1. bare Ru(0001) slab, (cyclopentadienyl)trimethoxohafnium adsorbed on a full inhibitor layer of aniline (bound by aniline → C6H6N* + ½ H2; 1.9 per nm²), slab cell with a surface area of 1.57 nm²: r2SCAN+rVV10 shortest distance from the molecule's O to an inhibitor's H 2.29 Å, shortest distance from the molecule's O to the surface's Ru 2.34 Å, shortest distance from the molecule's Hf to an inhibitor's N 2.27 Å, height of the precursor's Hf above the undisturbed layer's top heavy atom 1.7 Å, net Bader charge of the adsorbed molecule -0.06 e
2. bare Mo(110), tricarbonyl(trimethylenemethane)ruthenium adsorbed on a full inhibitor layer of bis(dimethylamino)dimethylsilane (bound by SiMe2(NMe2)2 → SiC6H17N2* + ½ H2; 2.0 per nm²), 1.54 nm² cell: r2SCAN+rVV10 (remark: it binds more strongly between the inhibitors) shortest distance from the molecule's O to an inhibitor's H 2.56 Å, height of the precursor's Ru above the undisturbed layer's top heavy atom 1.8 Å, net Bader charge of the adsorbed molecule -0.03 e
3. bare Cu(111) slab, tricarbonyl(trimethylenemethane)ruthenium adsorbed on a full inhibitor layer of benzotriazole (bound by benzotriazole → C6H4N3* + ½ H2; 4.7 per nm²), less one molecule per cell,, slab cell with a surface area of 1.48 nm²: r2SCAN+rVV10 shortest distance from the molecule's O to an inhibitor's H 2.63 Å, height of the precursor's Ru above the undisturbed layer's top heavy atom 2.3 Å, net Bader charge of the adsorbed molecule -0.03 e
4. bare W(110), Hf(NO3)4 adsorbed on a full inhibitor layer of aniline (bound by aniline → C6H6N* + ½ H2; 2.0 per nm²), less one molecule per cell,, 1.48 nm² cell: r2SCAN+rVV10 (remark: the adsorbed precursor is ionized, so this holds only at about one per cell) shortest distance from the molecule's O to an inhibitor's H 2.28 Å, height of the precursor's Hf above the undisturbed layer's top heavy atom 3.2 Å, net Bader charge of the adsorbed molecule -0.45 e
5. bare C54-TiSi2(001), MoO2Cl2 adsorbed on a full inhibitor layer of aniline (bound by aniline → C6H6N* + H*; 4.5 per nm²), less one molecule per cell,, 1.57 nm² cell: r2SCAN+rVV10 (remark: the slab has a lower form) shortest distance from the molecule's O to an inhibitor's H 1.98 Å, shortest distance from the molecule's Mo to an inhibitor's H 1.97 Å, shortest distance from the molecule's Cl to the surface's Ti 2.58 Å, height of the precursor's Mo above the undisturbed layer's top heavy atom -2.6 Å, net Bader charge of the adsorbed molecule -0.59 e
6. a-SiO2 slab with 4.1 surface OH per nm², tricarbonyl(1,3-cyclohexadiene)ruthenium adsorbed on a full inhibitor layer of bis(dimethylamino)dimethylsilane (bound by SiMe2(NMe2)2 + H* → SiC4H12N* + C2H7N; 2.1 per nm²), slab cell with a surface area of 1.45 nm²: r2SCAN+rVV10 (remark: one patch of a glass that a learned potential made; the slab has a lower form) shortest distance from the molecule's O to an inhibitor's H 2.49 Å, height of the precursor's Ru above the undisturbed layer's top heavy atom 1.3 Å, net Bader charge of the adsorbed molecule -0.02 e
7. clean TiN(100), RuO4 adsorbed on a full inhibitor layer of butylphosphonic acid (bound by BuPO3H2 → PC4H10O3* + ½ H2; 5.6 per nm²), slab cell with a surface area of 1.78 nm²: r2SCAN+rVV10 (remark: the adsorbed precursor is ionized, so this holds only at about one per cell) shortest distance from the molecule's O to an inhibitor's H 2.27 Å, height of the precursor's Ru above the undisturbed layer's top heavy atom 2.2 Å, net Bader charge of the adsorbed molecule -0.48 e
8. a-Al2O3 slab with 7.2 surface OH per nm², Mo(CO)6 adsorbed on a full inhibitor layer of 2,2,6,6-tetramethyl-3,5-heptanedione (enol) (bound by Hthd + OH* → C11H19O2* + H2O; 1.8 per nm²), slab cell with a surface area of 1.11 nm²: r2SCAN+rVV10 (remark: one patch of a glass that a learned potential made; the slab has a lower form) shortest distance from the molecule's O to an inhibitor's H 2.58 Å, height of the precursor's Mo above the undisturbed layer's top heavy atom 2.4 Å, net Bader charge of the adsorbed molecule -0.02 e